ZnF2(110), ligand transfer F* + GeCl4 → Cl* + GeFCl3, which hands Cl to a top Zn atom (originally bonded to 5 F), 1.65 nm² cell by r2SCAN+rVV10 → length of the new Cl-Zn bond in the product 2.59 Å